Q: What does RPBE-D3//r2SCAN+rVV10 give for XeF2 adsorbed on bare monoclinic ZrO2(-111) (coverage 0.75 per nm², reacted: split into Xe (on Zr) and 2 × F (on Zr), 2 Xe-F bonds opened) (remark: not checked against measurements; other products may be lower)?
A: The adsorption energy with surface reaction, referenced to the gas-phase molecule (exothermic negative) is -2.28 eV.

Q: What does transition-state theory on r2SCAN+rVV10 give for the reaction [C6H5N]H* + Hf(NMe2)4 → [C6H5N]Hf(NMe2)3* + HNMe2 (Hf(NMe2)4 = tetrakis(dimethylamido)hafnium) at a full inhibitor layer of aniline (bound by aniline → C6H6N* + ½ H2; 4.5 per nm²), less one molecule per cell, on clean TiN (100) facet (supercell area 1.78 nm², p_gas = 10 Pa) (remark: not checked against measurements; from a constrained structure, not a true saddle; with estimated vibrations)?
A: The Ea(from adsorbed state, 250 °C) in the Arrhenius rate law is 1.28 eV, the log10 of the pre-exponential factor for the reaction from the adsorbed state in s⁻¹ at 250 °C is 7.8, the log10(k/s⁻¹) from the adsorbed state at 250 °C is -4.6, the log kb (base 10, backward reaction, s⁻¹) at 250 °C is 12.1 and the log10 of the reaction probability at 250 °C is -18.1.

Q: What does r2SCAN on r2SCAN+rVV10 geometries give for an O atom (in C5H7HfO2; bonded to H and Hf; accepting an H bond from O, donating an H bond to O; one of 2 alike) of the adsorbed product of the step O-Hf(C5H5)(NMe2)(OH)* + H2O → O-Hf(C5H5)(OH)2* + HNMe2 (earlier: HfCp(NMe2)3 binds at O-H and loses NMe2 as HNMe2, then H2O replaces the grafted group's NMe2 with OH, releasing HNMe2) on low-cristobalite SiO2 (101) facet terminated by single silanols at 4.9/nm² (adsorbate coverage of 0.61 per nm²) (remark: the product may have lower forms)?
A: The initial-state Bader charge of O (no core hole) is -1.29 e, the Bader charge on core-ionised O, counting the hole's positive charge is -0.80 e, the Bader electrons gained by the adsorbate upon core-hole creation (overestimates the charge transfer) is 0.15 and the CLS_max − CLS_min for O 1s over like atoms (initial state) is 0.26 eV.

Q: What does LAK on r2SCAN geometries give for β-Ga2O3 (C2/m) with substitutional Si_Ga at a concentration of 1.6×10²¹ cm⁻³ (4.17% of Ga sites) (periodic supercell, dopant charge state q = 0, site next to 4 O, undoped r2SCAN cell parameters, site point group m, SOC not included) (remark: not checked against measurements)?
A: The dopant-induced VB edge shift (host-core reference) is -0.043 eV, the fraction of spectral weight preserved at the valence band edge is 94 %, the Si-projected weight of the valence-band edge is 0.1 %, the change in CBM energy due to doping, with the host atom cores as reference is -0.059 eV, the conduction-band-edge spectral weight after doping is 99 % and the Si contribution to the conduction band minimum is 1.1 %.

Task: estimate the DFT (r2SCAN) result for asymmetric Σ3 (44-5)/(-2-27) tilt boundary about [1-10] in face-centred cubic aluminum (remark: not checked against measurements).
Answer: ideal work of separation 1.59 J m-2

Q: What does rev-vdW-DF2 give for the reaction 3 Al(CH3)3(g) + NiCl2(g) → NiAl(s) + 2 Al(CH3)2Cl(g) + 5 CH3(g) (remark: this method missed its lab check, putting depositions too far uphill)?
A: The electronic energy change of the reaction, ΔE is 3.82 eV, the ΔG_rxn (200 °C, each gas at 1 bar) is 1.63 eV, the ΔG_rxn (300 °C, each gas at 1 bar) is 1.25 eV and the ΔG_rxn (400 °C, each gas at 1 bar) is 0.88 eV.

Q: What does r2SCAN+rVV10 give for Gd-doped wurtzite GaN with Gd on 8.33% of cation sites ((0001) film, in-plane biaxial strain +1%, a single quasi-random Ga44Gd4N48 configuration)?
A: The mean Z* of Ga normal to the c axis is 2.68 e, the mean Z*33 of Ga (3 ∥ c) is 2.79 e, the mean Z* of Gd normal to the c axis is 3.16 e, the mean Z*33 of Gd (3 ∥ c) is 3.52 e, the mean Z* of N normal to the c axis is -2.72 e and the mean Z*33 of N (3 ∥ c) is -2.85 e.

Task: estimate the DD-PBE0 result for chlorine interstitial defect in amorphous In-Ga-Zn oxide of metal composition In:Ga:Zn = 5:1:3 (at a site where it rests at charge -1 as a chloride ion, with Cl bonded to Zn at 2.24 Å, Zn at 2.62 Å, In at 2.64 Å, Fermi level at the conduction band minimum, against ½Cl2) (remark: a learned potential made the glass; not checked against measurements; one site in one model; includes a lasting rearrangement of the glass).
Answer: charged-state formation energy (q = -1) -0.97 eV

Q: What does DFT (PBEsol) give for TiNiSi-type ScRuSi (r2SCAN-relaxed structure, b < a < c)?
A: The ballistic-limit conductance per cross-sectional area, current crossing the (001) plane is 0.538 ×10¹⁵ S/m², the ballistic-limit conductance per cross-sectional area, current crossing the (100) plane is 0.395 ×10¹⁵ S/m², the ballistic-limit conductance per cross-sectional area, current crossing the (010) plane is 0.661 ×10¹⁵ S/m², the ballistic-limit conductance per cross-sectional area, current crossing the (110) plane is 0.597 ×10¹⁵ S/m², the ballistic-limit conductance per cross-sectional area, current crossing the (101) plane is 0.482 ×10¹⁵ S/m² and the ballistic-limit conductance per cross-sectional area, current crossing the (011) plane is 0.645 ×10¹⁵ S/m².

Task: estimate the PBEsol on HSE06 geometries result for the selenium–vacancy pair in silicon (charge +1, spin 1/2, about Cs symmetry, nucleus: Si with 4 Si at 2.35 to 2.36 Å, 5.92 Å from the atom with the most spin, mean of 2 alike).
Answer: Voronoi spin population of the atom 0.017 electrons

Task: estimate the PBEsol ΔSCF on r2SCAN+rVV10 geometries result for a surface Co atom (bonded to H and 9 Co; level with the adsorbate-free surface's top heavy atom; one of 2 alike) beside reacted PhSH (split into C6H5S (on Co) and H (on Co)) on bare Co(0001) (coverage 1.19 per nm²) (remark: its lab check passed, but had no case like this; its calibration, in a metal, may not carry over; other products may be lower; about the mean of a spin-split line).
Answer: Co 2p3/2 BE (vs. EF, one-point calibration to experiment) 778.23 eV

Task: estimate the r2SCAN+rVV10 result for perovskite BaTiO3 with 1 Al for Ti and 1 F for O in 8 formula units (lowest arrangement found, stress-free, space group Cm) (remark: not checked against measurements).
Answer: average length of the bonds to barium 2.819 Å, minimum bond length around Ba 2.754 Å, Ba effective coordination number 11.9, largest deviation of Ba from its ideal lattice site 0.12 Å, average length of the bonds to titanium 1.956 Å and minimum bond length around Ti 1.821 Å